Calculated properties

| Formula | Space group | Functional | Spontaneous magnetization [T] | Spin polarisation at the Fermi level [%] |
|---|---|---|---|---|
| orthorhombic Fe$_{11}$VY | Imm2 | r2SCAN meta-GGA | 1.68 | -29 |